Simulation summary

crystal; symmetry; system; method; remark; defect–dislocation binding energy at E_F = E_V + 0.44 eV, positive for attraction [eV]; defect–dislocation binding energy at E_F = E_V + 1.85 eV, positive for attraction [eV]
carborundum; P6_3mc, hexagonal; N on Si's site at the C core of the basal 30° Shockley partial, 4H polytype, Burgers vector 1/3⟨1-100⟩, line along ⟨11-20⟩, glide plane (0001), core structure: glide set, with its core atoms paired along the line, one defect per 12.3 Å of line; r²SCAN; this method missed its lab check in Si; 1.05; 1.92